IrF6 adsorbed on Al/Ir-terminated IrAl(110) precovered with 15.6 Ir per nm², 1.02 nm² cell | rev-vdW-DF2 | shortest F-Ir distance (adsorbate F, surface Ir): 2.11 Å | d_max(Ir-F) within the adsorbate: 2.01 Å